First-principles data

fluorine-terminated m-HfO<sub>2</sub>(-111) with a F surface density of 18.3 nm⁻², ligand transfer F* + BBr3 → Br* + BFBr2, which hands Br to a top Hf atom (originally bonded to 5 F and 3 O), 1.31 nm² cell / rev-vdW-DF2//r²SCAN+rVV10 (remark: not checked against measurements; a surface atom is also pulled from its site; the product has a lower form; the starting site has a lower form; the surface is metastable, as it has a lower form) / ΔE<sub>r</sub> from isolated reactants to desorbed products 0.04 eV / desorption energy of the volatile product 0.31 eV
Mo substituting for Si at the coincidence interface of tetragonal MoSi2(110) with bcc Ta(110), most stable site, one antisite atom per 1.06 nm², matched at 3:7 surface cells, rotated by 24.7°, Ta strained by 1.4% and -3.1% / DFT (r2SCAN) (remark: an idealized interface, with no sites tried inside the Ta) / shortest Mo-Mo bond length at the antisite atom 2.57 angstrom / minimum Mo-Si separation at the Mo antisite 2.58 angstrom / minimum Mo-Ta separation at the Mo antisite 2.61 angstrom / QTAIM charge of the Mo antisite atom 0.08 e / Mo antisite Hirshfeld magnetic moment 0.00 Bohr magnetons / site volume of the Mo antisite atom by Voronoi analysis 14.9 Å³
a single Cu adatom on Co(0001) with Ag in a quarter of its top layer / r²SCAN+rVV10 (remark: this method missed its lab check on metal adatoms; the added element's arrangement is assumed) / adatom binding energy relative to the free atom (negative = bound) -3.732 eV
CoSi<sub>2</sub> (Fm-3m), freestanding 1.32-nm-diameter nanowire oriented along the [110] direction, 41 atoms per repeat, as Co14Si27, 300 K, current along the wire / RPBE on rescaled r²SCAN geometries (remark: not checked against measurements; functionals differ widely on its moments; its moments gain little, and may vanish with more k-points) / ballistic conductance at E − E<sub>F</sub> = -0.2 eV 11.2 G₀ / ballistic conductance at E − E<sub>F</sub> = -0.1 eV 10.5 G₀ / ballistic conductance at E − E<sub>F</sub> = +0.1 eV 10.6 G₀ / ballistic conductance at E − E<sub>F</sub> = +0.2 eV 10.9 G₀
wurtzite ZnO (P6<sub>3</sub>mc), As-for-O substitution, neutral, 1 unpaired electron, 1e20 defects/cm³ / PBEsol (partly with r²SCAN force constants) + T-matrix and Boltzmann transport (remark: the same calculation in r2SCAN missed its lab check; leaves out scattering by the defect's spin or reorientation; the longest shear waves are probably too slow; sensitive to a small gap between the defect's levels) / average defect scattering rate of 0.5 THz phonons from mass contrast alone 0.010 ns⁻¹ / average defect scattering rate of 1 THz phonons from mass contrast alone 0.16 ns⁻¹
Si-terminated TaSi<sub>2</sub>(10-12) with an adlayer of Cl atoms, 1.53 nm² cell / rev-vdW-DF2 (remark: the surface itself rearranges; at best metastable in rev-vdW-DF2) / surface work function at 9.2 adsorbates/nm² 5.46 eV / average Bader charge per adsorbate at a coverage of 9.2 nm⁻² -0.67 e
β-Si3N4(0001) with 6.0 NH2 and 6.0 NH per nm², band of the rock of NH2 bonded to Si (the highest in wavenumber of 3 such; one mode per cell) at the reacting site after the step N-H* + Hf(NMe2)4 → N-Hf(NMe2)3* + HNMe2, 1.5 nm² cell / rev-vdW-DF2 (remark: such values missed their lab check in r2SCAN+rVV10; the product may have lower forms) / harmonic vibrational frequency 911 1/cm
gold in place of an ruthenium atom in amorphous Ru<sub>37</sub>Ta<sub>37</sub>N<sub>26</sub>, mean over sites / RPBE on r²SCAN geometries (remark: not checked against measurements; a learned potential made the glass; only 2 sites gave a value; sites were chosen for an easy hop of the host's atom) / impurity–vacancy binding energy with a neighboring V_Ru (positive values mean attraction) -0.01 eV
α-cristobalite SiO2(101) with 4.9 single silanols per nm², band of the scissor of CH2 bonded to C and Si (one mode per cell) at the reacting site after the step O-H* + Si(nPr)(OMe)3 → O-Si(nPr)(OMe)2* + MeOH, 1.6 nm² cell / r²SCAN+rVV10 (remark: not checked against measurements; the product may have lower forms) / IR band intensity per simulation cell (electric field along the surface normal) 5.3 km/mol
Si–N bond cleavage in Si(NH<sub>2</sub>)<sub>3</sub>-NH<sub>2</sub> (silicon nitride cluster model) via acid hydrolysis with aqueous H<sub>3</sub>O⁺, 3 further explicit waters, etchant at 1 mol/L, associative path / DLPNO-CCSD(T)/CBS//B3LYP-D4 plus ωB97M-V/SMD solvation (remark: this method missed its lab check; the change with temperature is unreliable; ωB97M-V's Si-N barriers are far below those from measured etch rates) / base-10 logarithm of the per-bond Eyring rate in s⁻¹ at 80 °C and an etchant concentration of 1 mol L⁻¹ 6.6 / base-10 logarithm of the per-bond Eyring rate in s⁻¹ at 160 °C and an etchant concentration of 1 mol L⁻¹ 8.0
Ga-doped CaTiO<sub>3</sub> perovskite with 1 Ga on Ti sites and 1 interstitial hydrogen per 8 f.u., lowest arrangement found, stress-free, space group P1, pseudocubic axes a ≤ b ≤ c, single domain at 0 K and fixed strain / DFT-LDA (remark: the same calculation in r2SCAN+rVV10 missed its lab check; the cell is polar, so this may be a frozen ferroelectric's response; r2SCAN+rVV10 overestimates undoped CaTiO3's permittivity) / average static dielectric constant 103 / static relative permittivity along the a axis 74.1 / b-axis static k value 102 / static dielectric tensor component ε<sub>cc</sub> 133
regular Si-O bond near the interface of SiO2 on the polar faces of 4H-SiC, 0.1 Å into the amorphous SiO2 from interface 1, the Si face, (0001), of 4H-SiC against SiO2, total charge 0, reaction: Si-O + H2O → Si-OH + H-O / r²SCAN+rVV10 (remark: one path at one site in one model; the bonds that change differ from those named; not checked against measurements) / energy of reaction (final minus initial state) 5.00 eV
gas-phase ion-pair formation e⁻ + Hf(NMe2)3(OMe) → Hf(NMe2)2(OMe)⁺ + NMe2⁻ + e⁻ / ωB97M-V//ωB97X-D3(BJ) (remark: not checked against measurements) / 0 K thermochemical threshold energy 9.08 eV
clean (110) surface of tungsten, surface W atom (bonded to 10 W, and to O of the adsorbate; 0.1 Å above the adsorbate-free surface's top heavy atom) beside intact adsorbed iPrOH, coverage 0.88 per nm² / PBEsol ΔSCF on r²SCAN+rVV10 geometries (remark: its lab check passed, but had no case like this) / W 4f7/2 binding energy (referenced to the Fermi level, calibrated to one measured line) 31.47 eV / W 4f7/2 core-level shift with respect to the substrate line 0.07 eV
I in place of one Si atom 2.1 Å below the Ru/Si-terminated CsCl-type RuSi(110) surface / RPBE on rescaled rev-vdW-DF2 geometries (remark: the same calculation in rev-vdW-DF2 missed its lab check on pure metals) / incorporation energy of I in place of Si (I supplied by gaseous HI minus ½ H<sub>2</sub>, displaced atom going to crystalline Si) 5.57 eV / segregation energy relative to the equivalent site 4.2 Å below the surface (negative if this site is favored) -0.09 eV
an interstitial H2 molecule in amorphous In-Ga-Zn oxide (In:Ga:Zn = 1:4:1), Fermi level at the conduction band minimum, against H2 gas / HSE06 (relaxed in HSE06) (remark: a learned potential made the glass; not checked against measurements) / site-to-site standard deviation of the formation energy E<sub>f</sub> of undissociated H<sub>2</sub> beside voids (charge 0) 0.09 eV
O at an interstitial site in amorphous In-Zn oxide (In:Zn = 1:3 at. ratio), at a site where it rests at charge 0 as a peroxide ion, with O bonded to Zn at 2.08 Å, In at 2.27 Å, and O bonded to Zn at 2.02 Å, Zn at 2.02 Å, Zn at 2.05 Å / hybrid DFT (HSE06) (remark: a learned potential made the glass; not checked against measurements, and a related check on crystals missed; a single hole may be bound too weakly; one site in one model; includes a lasting rearrangement of the glass) / effective Hubbard correlation energy U of the defect -1.07 eV
m-Hf<sub>0.5</sub>Zr<sub>0.5</sub>O<sub>2</sub> (100) slab in vacuum (P21/c, 6 cation layers), Hf and Zr in alternate planes, with 2 HF taken up on each face per 27 Å² cell / r²SCAN+rVV10 (remark: not checked against measurements; sensitive to the arrangement of H) / magnitude of the vacuum-level offset between the two faces 0.00 eV / IE shift vs. bare film (from bulk E<sub>v</sub>, avg. of both faces) 0.11 eV
single gas-phase pair of neutral H and Sc atoms, lowest electronic state found, positive if the Sc end is positive / scalar-relativistic r²SCAN / dipole moment μ at an interatomic distance of 0.6 Å 1.25 D / dipole moment μ at an interatomic distance of 0.7 Å 1.44 D / dipole moment μ at an interatomic distance of 0.8 Å 1.50 D / dipole moment μ at an interatomic distance of 0.9 Å 1.42 D / dipole moment μ at an interatomic distance of 1 Å 1.25 D / dipole moment μ at an interatomic distance of 1.1 Å 1.08 D
post-reactive complex for AlF<sub>3</sub> + Al(CH<sub>3</sub>)<sub>3</sub> → Al(CH<sub>3</sub>)F<sub>2</sub> + Al(CH<sub>3</sub>)<sub>2</sub>F (ligand exchange, gas phase), singlet / PBE0-D3(BJ)//ωB97X-D3(BJ) (remark: not checked against measurements) / relative enthalpy at 298 K (vs. separated reactants) -225.0 kJ/mol
an isolated pair of neutral O and Tl atoms, lowest electronic state found, relative to the separate atoms / scalar-relativistic LDA (remark: not checked against measurements; lacks spin-orbit coupling, which matters here) / interatomic potential energy U(r) at r = 1.4 Å 4.846 eV / interatomic potential energy U(r) at r = 1.5 Å 0.490 eV / interatomic potential energy U(r) at r = 1.6 Å -2.053 eV / interatomic potential energy U(r) at r = 1.8 Å -4.146 eV
gaseous cyclo[C(CH3)CH2CH2CH2CH], 10 Pa in 100 Pa of N2 / unimolecular rate theory on ωB97M(2)//PBE0-D3(BJ) (remark: the same calculation in ωB97M-V missed its lab check on main-group rates; faster routes may be missing) / log10 of the summed rate of all one-step unimolecular decomposition pathways in s⁻¹ at 100 °C -22.3 / log10 of the summed rate of all one-step unimolecular decomposition pathways in s⁻¹ at 200 °C -14.9 / log10 of the summed rate of all one-step unimolecular decomposition pathways in s⁻¹ at 300 °C -10.1 / log10 of the summed rate of all one-step unimolecular decomposition pathways in s⁻¹ at 400 °C -6.6 / temperature at which the total single-step unimolecular decomposition rate constant reaches 0.01 s⁻¹ 610 °C
3C-SiC (F-43m) containing 1.8×10²¹ cm⁻³ of substitutional In_C (3.7% of the C sublattice), periodic array of neutral dopants, at the undoped r2SCAN lattice, no spin-orbit coupling / HSE06 on r²SCAN geometries (remark: not checked against measurements) / total moment μ<sub>tot</sub> per dopant 0.42 Bohr magnetons / magnetic moment of the indium atom 0.09 Bohr magnetons / magnetic moment on the nearest neighbors of In 0.08 Bohr magnetons
gaseous CH2ClCH2Cl, name: 1,2-dichloroethane / ωB97X-D3(BJ) / d(C-Cl) 1.783 angstrom / d(C-H) 1.088 angstrom / C–C distance 1.514 angstrom
bare TiN(100) surface, reaction RuCp2 → C10H9Ru* + H* (by C-H scission, on the surface's metal atoms; RuCp2 = bis(cyclopentadienyl)ruthenium) at a full inhibitor layer of aniline (bound by aniline → C6H6N* + ½ H2; 4.5 per nm²), less one molecule per cell,, 1.78 nm² cell / rev-vdW-DF2//r²SCAN+rVV10 (remark: not checked against measurements; an unconfirmed saddle) / saddle-point energy relative to the isolated reactants 0.08 eV / activation barrier from the adsorbed state 1.22 eV / inhibitor-induced shift in transition-state energy (inhibited minus uninhibited surface, each at its best site) -0.75 eV
Σ3 (111)[1-10] symmetric tilt grain boundary of CsCl-structured RuAl with substitutional Mn on Al sites, 1.62 solute atoms per nm² / r²SCAN + Landauer transport (remark: this method missed its lab check on pure metals' clean boundaries; the solute hardly binds there; the solute's site lies off the boundary plane; what a magnetic solute adds depends strongly on the functional; may not be converged) / spin-up resistance-area product 3.62 fΩ m² / spin-resolved specific resistance (spin down) 2.93 fΩ m²
fluorinated bixbyite In2O3(111), with 3.4 bridging F per nm², after adsorbing 2.3 HF per nm², 1.78 nm² cell / r²SCAN+rVV10 (remark: a rebuilt layer, which a real surface needn't reach; from a provisional projection) / F-In ICOHP (avg.), added F attached to 1 In -4.89 eV / avg. F-In bond order from ICOBI, added F on 1 In 0.49
InGaZnO<sub>4</sub> (amorphous, quench rate = 3 K/ps), O atom (neighbours Ga at 1.87 Å (which has 4 O), Ga at 1.91 Å (5 O), Zn at 2.15 Å (4 O), Zn at 2.24 Å (3 O); 3.17 Å from the defect) at an O vacancy (charge 0; the missing O was bonded to 1 Ga and 3 Zn; nearest metals Ga at 1.6 Å, Zn at 1.8 Å, Zn at 1.8 Å, Zn at 3.1 Å and Ga at 3.4 Å) / HSE06 ΔSCF on r²SCAN geometries (remark: not checked against measurements; a learned potential made the glass) / O 1s core-level shift (CLS) from the mean O binding energy in the pristine film 1.01 eV
the gas-phase ion-pair formation e⁻ + CrO2(NH2)2 → CrO(NH2)2⁺ + O⁻ + e⁻ / PBE0-D3(BJ)//ωB97X-D3(BJ) (remark: not checked against measurements; the double hybrid and the other functionals disagree; a structure keeps a stray imaginary mode) / 0 K thermochemical threshold energy 11.12 eV
4H-SiC, Fe-for-Si substitution, 4H polytype, hexagonal (h) Si site, charge -1, 5 unpaired electrons, no free-carrier scattering, averaged over directions / PBEsol (partly with r²SCAN force constants) + T-matrix and Boltzmann transport (remark: the same calculation in r2SCAN missed its lab check on dopants that give free carriers; the defect's scattering is probably a little low; leaves out scattering by the defect's spin or reorientation) / number density of defects degrading the 300 K lattice thermal conductivity by 10% 5.3e+18 cm⁻³ / number density of defects degrading the 300 K lattice thermal conductivity by 50% 1.1e+20 cm⁻³
amorphous gallium zinc oxide with an atomic Ga:Zn ratio of 5:1, Ga atom (neighbours O at 1.86, 1.88, 1.96 and 2.00 Å; H at 1.78 Å; nearest metal Ga at 3.00 Å; 1.78 Å from the defect) at an O vacancy holding one H (charge 0; as H on metal; the missing O was bonded to 3 Ga; nearest metals Ga at 1.6 Å, Ga at 1.8 Å, Ga at 2.0 Å, Ga at 3.5 Å and Ga at 3.5 Å) / LAK on r²SCAN geometries (remark: not checked against measurements; a learned potential made the glass; the structure isn't a minimum in HSE06; the isotropic part lacks core polarization; this form is never the stable one in HSE06) / isotropic component of the ⁶⁹Ga hyperfine coupling tensor 301 MHz / smallest-magnitude ⁶⁹Ga A-tensor principal value 281 MHz / intermediate-magnitude ⁶⁹Ga A-tensor principal component 284 MHz / ⁶⁹Ga hyperfine coupling A<sub>zz</sub> (largest-magnitude principal value) 338 MHz
cyclic C(CH<sub>2</sub>CH<sub>3</sub>)(SiH)CHCHCHCH adsorbed on Si-terminated NiSi<sub>2</sub>(111) / rev-vdW-DF2 / net Bader charge of the adsorbate -0.86 e / ΔΦ<sub>ads</sub> at an area of 1.15 nm² per adsorbate -0.54 eV / highest adsorbate normal-mode frequency (harmonic approximation) 3089 1/cm